crystal & space group & case & method & remark & result \\
\hline
Cu3/H-Si(111), with one H on every top Si atom & - & - & r2SCAN+rVV10 & this method missed its lab check; reactions weren't searched for, so a lower one may exist & energy of a form that breaks surface bonds, relative to the lowest intact form -0.91 eV \\
Ag-for-Te substitution in a freestanding 2H-phase MoTe2 monolayer & - & - & dielectric-dependent range-separated hybrid r2SCAN & such values missed their lab check & transition level above valence band (+1/0) 0.63 eV; transition level below conduction band (+1/0) 1.27 eV; transition level relative to the vacuum level (+1/0) -4.77 eV; transition level above valence band (0/-1) 1.26 eV; transition level below conduction band (0/-1) 0.64 eV; transition level relative to the vacuum level (0/-1) -4.14 eV \\
amorphous In-Zn-O with In:Zn = 1:2 & - & O atom (bonded to 2 In and 1 Zn; 3.52 Å from the defect) at an O vacancy holding two H (charge 0; as two H on metals; the missing O was bonded to 2 In and 2 Zn; nearest metals Zn at 1.9 Å, In at 2.1 Å, In at 2.2 Å, Zn at 3.0 Å and Zn at 3.3 Å) & HSE06 on r2SCAN geometries & such values missed their lab check; a learned potential made the glass & quadrupole coupling C_Q of ¹⁷O 4.41 MHz \\
δ-Ni2Al3 & P-3m1, #164 & after r2SCAN structural relaxation & GGA-PBEsol & - & product ρλ of resistivity and mean free path (constant mean free path, along a) 11.8 ×10⁻¹⁶ Ω m²; product ρλ of resistivity and mean free path (constant mean free path, along c) 18.8 ×10⁻¹⁶ Ω m²; product ρλ of resistivity and mean free path (constant mean free path, from the conductivity's mean over directions) 13.5 ×10⁻¹⁶ Ω m² \\
O-precovered Ru(0001) (0.25 ML, hcp sites, 2×2) & - & Si atom (in C3H9Si; bonded to 3 C, and to O of the surface) of the adsorbed product of the step SiMe3(NMe2) → SiMe3* + NMe2*, adsorbed at a surface density of 0.99 × 10¹⁴ per cm² & r2SCAN ΔSCF on r2SCAN+rVV10 geometries & its lab check passed, but had no case like this; the product may have lower forms & core-level Si 2p3/2 binding energy (from the Fermi level, calibrated to one measured line) 100.70 eV \\
the reaction CHC* → C2* + H* on Al/Ni-terminated NiAl(110) & - & - & rev-vdW-DF2 & not checked against measurements & reaction energy (each species adsorbed separately) 0.31 eV \\
baddeleyite-type HfO2 & - & silicon–vacancy complex (Si(Hf)–V(Hf)), C1-symmetric defect with net charge -4 & HSE06 at r2SCAN's lattice & - & mean distance from Si to 2 O neighbours (for the defect's Si) 1.577 Å \\
SiI3N(CH3)2 adspecies on the Si termination of Mo5Si3(110) & - & - & detailed balance with unit sticking on optB88-vdW//rev-vdW-DF2 & the same calculation in rev-vdW-DF2 missed its lab check on binding energies & log10 of the desorption rate constant in s⁻¹ (200 °C) 6.9; log10 of the desorption rate constant in s⁻¹ (300 °C) 8.8; log10 of the desorption rate constant in s⁻¹ (400 °C) 10.1 \\
heavily gallium-doped 3C-SiC (F-43m, doping concentration 1.5×10²¹ cm⁻³, 3.12% Si-site substitution) & - & periodic dopants in charge state q = 0, undoped lattice parameters from r2SCAN, w/o SOC & r²SCAN & the same calculation in HSE06 missed its lab check & calculated change in the band gap on doping (between the host-like band edges) -0.025 eV \\
wurtzite Al0.75Sc0.25N(0001) capacitor with Co(0001) electrodes under short-circuit boundary conditions & - & monodomain film with 8 cation planes and abrupt contacts, chemically ordered with the minority cation in zigzag chains, lattice mismatch taken up by straining the hcp Co & r2SCAN+rVV10 & not checked against measurements; an electrode reconstructed & out-of-plane polarization in the film's middle as a share of the bulk's 101 % \\
gaseous Al(iPr-amd)Cl2 & - & 10 Pa in 100 Pa of N2, iPr-amd: N,N'-diisopropylacetamidinate & unimolecular rate theory on PBE0-D3(BJ) & the same calculation in ωB97M-V missed its lab check on main-group rates & log10 of an upper bound on the total one-step unimolecular decomposition rate in s⁻¹ (100 °C) -21.5; log10 of an upper bound on the total one-step unimolecular decomposition rate in s⁻¹ (200 °C) -14.0; log10 of an upper bound on the total one-step unimolecular decomposition rate in s⁻¹ (300 °C) -8.5; log10 of an upper bound on the total one-step unimolecular decomposition rate in s⁻¹ (400 °C) -4.3; temperature at which an upper bound on the total one-step unimolecular decomposition rate reaches 0.01 s⁻¹ 470 °C \\
KTaO3 in its perovskite form & - & stress-free, space group Pm-3m & r2SCAN+rVV10 & not checked against measurements & effective coordination number of Ta 6; largest displacement of Ta from its ideal site 0.00 Å; largest displacement of O from its ideal site 0.00 Å \\
bare TiN(100) & - & reaction MoCp2H2 → MoH2(C5H5)* + C5H5* (MoCp2H2 = bis(cyclopentadienyl)dihydridomolybdenum) at a full inhibitor layer of aniline (bound by aniline → C6H6N* + ½ H2; 4.5 per nm²), 1.78 nm² cell, gas at 10 Pa & transition-state theory on rev-vdW-DF2//r2SCAN+rVV10 & not checked against measurements; from a constrained structure, not a true saddle; the inhibitors move aside, over an unknown barrier; with estimated vibrations & log10 of the reaction probability per collision (250 °C) -45.5 \\
amorphous multicomponent oxide with In, Ga and Zn cations in a mole ratio of 1:2:1 & - & O vacancy (charge +1; the missing O was bonded to 1 In, 2 Ga and 1 Zn; nearest metals Ga at 1.8 Å, In at 2.4 Å, Ga at 2.4 Å, Zn at 2.4 Å and Ga at 3.5 Å) & r²SCAN & not checked against measurements; a learned potential made the glass; this form is never the stable one in HSE06 & standard deviation of the whole ESR pattern from In, Ga and H hyperfine splittings 84.1 mT; standard deviation of the whole ESR pattern from In, Ga and H hyperfine splittings (without the nucleus that adds most) 14.2 mT; participation ratio of the spin (as a share of a cell of about 170 atoms) 0.034 \\
4H-SiC & - & iridium interstitial defect (Ir(i)), total magnetization (μB): 1 for q = +2, 0 for q = +1, metastable minimum for q = +2 & r²SCAN & one charge is never the lowest (negative U); such values missed their lab check & relaxation energy (charge +2, from the geometry of charge +1) 0.34 eV; Huang Rhys factor (charge +2, from the geometry of charge +1) 9.4; effective phonon energy (charge +2, along the +2/+1 configuration coordinate) 29 meV; relaxation energy (charge +1, from the geometry of charge +2) 0.40 eV; Huang Rhys factor (charge +1, from the geometry of charge +2) 10; effective phonon energy (charge +1, along the +2/+1 configuration coordinate) 34 meV \\
SrTiO3 in its perovskite form & - & (110) film, -0.5% epitaxial strain, P1 structure, pseudocubic cell with a ≤ b & GGA-PBEsol & not checked against measurements; functionals disagree on whether it's polar; its symmetry isn't settled; omits the quantum motion that keeps real SrTiO3 non-polar & mean polar displacement of Ti along a 0.040 Å; mean polar displacement of Ti along b 0.043 Å; mean polar displacement of Ti along c 0.024 Å \\
bare Pt(111) surface & - & C atom (in C3H9Si; bonded to 3 H and Si; one of 3 alike) of reacted SiMe3Cl (split into C3H9Si (on Pt) and Cl (on Pt)), adsorbed at a surface density of 0.94 × 10¹⁴ per cm² & PBEsol ΔSCF on r2SCAN+rVV10 geometries & its lab check passed, but had no case like this; other products may be lower & core-level C 1s binding energy (from the Fermi level, calibrated to one measured line) 282.93 eV \\
Si2N2O & Cmc21, #36 & silicon-site aluminum (Al(Si)), net magnetization 2 μB (q = +1), 1 μB (q = 0) & DD-r2SCAN + one-dimensional multiphonon theory with HSE06 coupling & from an extrapolated curve; near or past the s-wave limit, so it only shows fast capture; such values missed their lab check badly, and real capture can be far faster & direct multiphonon capture cross-section at 300 K (hole capture at charge 0) 6.2e-14 cm² \\
a-InGaZnO4 (low density, 5.53 g/cc) & - & O atom (bonded to 2 In and 1 Zn; 2.96 Å from the defect) at an O vacancy holding one H (charge -1; as H on metal; the missing O was bonded to 4 In; nearest metals In at 1.9 Å, In at 2.0 Å, In at 2.5 Å, In at 2.7 Å and Ga at 3.6 Å) & LAK on r2SCAN geometries & such values missed their lab check; a learned potential made the glass; metals trap two of the electrons, and in HSE06 such forms are almost never as stable as charge +1; includes a lasting rearrangement of the glass & quadrupole coupling C_Q of ¹⁷O 4.61 MHz \\
clean tungsten (110) surface & - & ordered monolayer of the phosphonic acid C4H11O3P (R-PO(OH)2 → RPO3* + H2, R = butyl), 4.72 molecules/nm², 1 per cell & r2SCAN+rVV10 on rev-vdW-DF2 geometries & this kind of calculation missed its lab check; such changes were mostly too negative & change in work function on coating -1.76 eV \\
w-Zn0.917Be0.083O with a 180° domain wall on (11-20) & - & a-plane (armchair) inversion domain boundary, one random occupation of 240 lattice sites & r2SCAN+rVV10 & - & lattice constant a (of a single domain) 3.176 Å; lattice constant c (of a single domain) 5.131 Å \\
amorphous SiO2 with 4.1 OH per nm² & - & band of the bend of OH bonded to Si (mixed with the motion of the slab's own bonds; antisymmetric Si-O stretch of OH bonded to Si; the 2nd highest in wavenumber of 4 such; 2 modes per cell), 1.5 nm² cell & r2SCAN+rVV10 & one small patch, and a learned potential made the glass & share of the named motion in the band 35 % \\
gaseous Al(GeH3)Cl2⁻ & - & doublet, anion of: dichloro(germyl)aluminium & ωB97X-D3(BJ) & - & Hirshfeld charge on the Al atom 0.05 e; Hirshfeld charge on the germyl ligand -0.34 e; Hirshfeld charge on each Cl atom -0.35 e; Hirshfeld spin population on the Al atom 0.71; Hirshfeld spin population on the germyl ligand 0.15; Hirshfeld spin population on each Cl atom 0.07 \\
pair of neutral Fe and Bi atoms in vacuum & - & lowest-energy state found, separate α and β spatial orbitals & scalar-relativistic Hartree-Fock & unlike r2SCAN's & net number of unpaired spins (1 Å apart) 3; net number of unpaired spins (1.3 Å apart) 5; net number of unpaired spins (1.4 Å apart) 5; net number of unpaired spins (1.5 Å apart) 5; net number of unpaired spins (1.6 Å apart) 5; net number of unpaired spins (1.8 Å apart) 3 \\